## ScSi–Si(001) interface, with O segregated at the interface
DFT-r2SCAN results
γ_int: 0.06 J m⁻²

## LuRh₂(110) contact on HfSe₃(001)
r²SCAN+rVV10 with HSE06 band edges results
remark: this method failed a lab check: a barrier's change between two metals on one substrate
electron Schottky barrier: 0.01 eV
hole Schottky barrier: 0.81 eV

## P4/nmm HfSiS(001) on P2/c GdTaO4(11-1)
r²SCAN+rVV10 results
remark: this method failed a lab check: work of separation
work of separation: 0.67 J m⁻²

## AlAs(110)/ZnSnAs₂(110) interface
r²SCAN+rVV10 with HSE06 band edges results
remark: not checked against measurements
VBO (AlAs relative to ZnSnAs₂): -0.77 eV
CBO (AlAs relative to ZnSnAs₂): 0.57 eV

## interface between crystalline Mo₃NbC₄ and amorphous HfO₂, with 2 interfacial O atoms per nm²
DFT-r2SCAN results
remark: a learned potential made the glass
workfunction of the detached gate metal: 5.133 eV
unrelaxed W_sep: 3.002 J m⁻²

## InAs/InAlAs (25% In) heterostructure, coherently strained to (001)-oriented InP
HSE06 with spin–orbit coupling results
CBO (In₀.₂₅Al₀.₇₅As relative to InAs): 0.980 eV
VBO (InAs relative to In₀.₂₅Al₀.₇₅As): 0.455 eV
computed band gap of InAs: 0.319 eV
computed band gap of In₀.₂₅Al₀.₇₅As: 1.753 eV

## HgMgSe (62.5% Hg)/ZnMgTe (87.5% Zn) heterostructure, coherently strained to (001)-oriented GaSb
HSE06 with spin–orbit coupling results
CBO (Zn₀.₈₇₅Mg₀.₁₂₅Te relative to Hg₀.₆₂₅Mg₀.₃₇₅Se): 1.606 eV
VBO (Hg₀.₆₂₅Mg₀.₃₇₅Se relative to Zn₀.₈₇₅Mg₀.₁₂₅Te): -0.510 eV
computed band gap of Hg₀.₆₂₅Mg₀.₃₇₅Se: 0.922 eV
computed band gap of Zn₀.₈₇₅Mg₀.₁₂₅Te: 2.019 eV

## β-Al₀.₇₅In₀.₂₅GaO₃/β-(Al₀.₁₂₅Ga₀.₈₇₅)₂O₃ heterostructure, coherently strained to (2̄01)-oriented β-Al₀.₇₅In₀.₂₅GaO₃
a dielectric-dependent hybrid with spin–orbit coupling results
CBO (β-(Al0.125Ga0.875)2O3 relative to β-Al0.75In0.25GaO3): -0.375 eV
computed band gap of β-Al₀.₇₅In₀.₂₅GaO₃: 5.516 eV
computed band gap of β-(Al0.125Ga0.875)2O3: 5.228 eV

## film of Ti(0001) on hexagonal CdSe(0001)A
r²SCAN+rVV10 results
minimum interfacial distance: 2.40 Å
interface dipole potential step ΔV: 0.41 eV

## Sn_Si substitutional impurity at the CoSi₂(001)∥Si(001) interface, sevenfold-coordinated variant, at a coverage of 1.69 × 10¹⁴ atoms cm⁻²
DFT-r2SCAN results
remark: the contact is strongly strained; a lone dopant may differ; an idealized interface; this method failed its lab check
impurity energy at the interface relative to the Si interior: -0.11 eV
energy of segregation to the interface from within CoSi₂: -0.99 eV
partition energy ΔE_part (CoSi₂ − Si): 0.88 eV

## film of TaO₂(100) on Ca₂SiO₄(010)
r²SCAN+rVV10 results
minimum interfacial distance: 2.05 Å
interface dipole potential step ΔV: 2.68 eV

## Cu₂Sb–3C-SiC(001) interface
r²SCAN with HSE06 band edges results
remark: this method failed its lab check
electron Schottky barrier: 0.26 eV
hole Schottky barrier: 1.96 eV

## Co(0001)/TiO2-ended BaTiO₃(001) stack
r²SCAN+rVV10 results
remark: this method failed a lab check: a work of adhesion's change between two substrates
work of separation: 1.71 J m⁻²
work of adhesion (lesser of the work of separation and twice the metal surface energy): 1.71 J m⁻²
θc: 109 degrees

## amorphous Y0.7B0.3O1.09N0.27 on 4H-SiC
r²SCAN with hybrid band edges results
remark: a learned potential made the glass
valence-band offset ΔEv (barrier for holes from 4H-SiC into Y₀.₇B₀.₃O₁.₀₉N₀.₂₇): 1.677 eV

## film of Pd(110) on cubic GaN(110)
r²SCAN+rVV10 results
remark: this method failed a lab check: work of separation
work of separation: 2.22 J m⁻²

## ZrSe₂/HfSeS heterobilayer
r²SCAN+rVV10 with HSE06 band edges results
remark: this method failed a lab check: barrier for holes
VBO (HfSeS relative to ZrSe₂): -0.157 eV

## film of ErAs(100) on RbHoS₂(0001)
r²SCAN+rVV10 results
remark: this method failed a lab check: work of separation
work of separation: 0.25 J m⁻²

## AlInAs₂(100) [zincblende (110)]/cubic CdS(110) interface
r²SCAN+rVV10 results
remark: not checked against measurements
VBO (AlInAs₂ relative to CdS): 1.24 eV
CBO (AlInAs₂ relative to CdS): 0.85 eV

## C54-phase TiSi₂(311) contact on Si(111)
DFT-r2SCAN results
remark: an idealized interface; this method failed its lab check
electron Schottky barrier height: 0.29 eV
φB,p: 0.49 eV

## BaAl₂O₄(0001)/LiTa₃O₈(010) interface
r²SCAN+rVV10 with HSE06 band edges results
VBO (BaAl₂O₄ relative to LiTa₃O₈): 0.87 eV
CBO (BaAl₂O₄ relative to LiTa₃O₈): 1.60 eV

## Cd(0001) on B-ended MoB2(0001) (rhombohedral MoB2 structure)
r²SCAN+rVV10 results
work of separation: 1.49 J m⁻²
work of adhesion (lesser of the work of separation and twice the metal surface energy): 0.92 J m⁻²
θc: 0 degrees
interface spacing: 2.48 Å

## Im-3m Fe(100) on P42/mnm GeO2(100)
r²SCAN+rVV10 results
minimum interfacial distance: 1.94 Å
interface dipole potential step ΔV: -1.87 eV

## film of PdTe(101̄0) on RhF₃(101̄4)
r²SCAN+rVV10 results
minimum interfacial distance: 2.27 Å
interface dipole potential step ΔV: -2.31 eV

## interface between crystalline Ta₃Ti and amorphous ZrO₂, with 4.5 interfacial O atoms per nm²
DFT-r2SCAN results
remark: a learned potential made the glass
workfunction of the detached gate metal: 4.635 eV
unrelaxed W_sep: 3.518 J m⁻²

## amorphous Al0.5Ti0.5O1.5N0.17 on 4H-SiC
DFT-r2SCAN results
remark: a learned potential made the glass
insulator mass density ρ: 3.185 g/cm^3
insulator's high-frequency relative permittivity ε∞: 3.924

## largely disordered NiZr on amorphous Al2O3 with 2 O/nm² between them
DFT-r2SCAN results
remark: a learned potential made the glass
workfunction of the detached gate metal: 3.542 eV
unrelaxed W_sep: 3.365 J m⁻²

## Ba₂NF(0001)/Zr₂N₂S(0001) interface
r²SCAN+rVV10 with HSE06 band edges results
VBO (Ba₂NF relative to Zr₂N₂S): 0.66 eV
CBO (Ba₂NF relative to Zr₂N₂S): 1.06 eV

## TiGe₂–GaN(0001̄) interface
DFT-r2SCAN results
γ_int: 1.50 J m⁻²

## Tb–GaN(0001̄) interface
r²SCAN with HSE06 band edges results
remark: this method failed its lab check; 4f levels left out
electron Schottky barrier: 0.03 eV
hole Schottky barrier: 3.13 eV

## film of Hf(0001) on ZnSnP₂(101)
r²SCAN+rVV10 results
remark: this method failed a lab check: work of separation
work of separation: 2.96 J m⁻²

## single-layer InSe/Ti(101̄1)
r²SCAN+rVV10 results
remark: the sheet didn't stay whole
unrelaxed work of adhesion: 4.914 J m⁻²
interface distance d: 1.385 Å
WF of the contact: 4.047 eV
vacuum level with the sheet relative to that without it: 1.037 eV

## AlGaP (6.25% Al)/Al₀.₃₇₅Ga₀.₆₂₅As₀.₀₆₂₅P₀.₉₃₇₅ heterostructure, coherently strained to (110)-oriented In₀.₁₂₅Ga₀.₈₇₅P
HSE06 with spin–orbit coupling results
CBO (Al₀.₃₇₅Ga₀.₆₂₅As₀.₀₆₂₅P₀.₉₃₇₅ relative to Al₀.₀₆₂₅Ga₀.₉₃₇₅P): -0.159 eV
VBO (Al₀.₀₆₂₅Ga₀.₉₃₇₅P relative to Al₀.₃₇₅Ga₀.₆₂₅As₀.₀₆₂₅P₀.₉₃₇₅): 0.153 eV
computed band gap of Al₀.₀₆₂₅Ga₀.₉₃₇₅P: 2.179 eV
computed band gap of Al₀.₃₇₅Ga₀.₆₂₅As₀.₀₆₂₅P₀.₉₃₇₅: 2.173 eV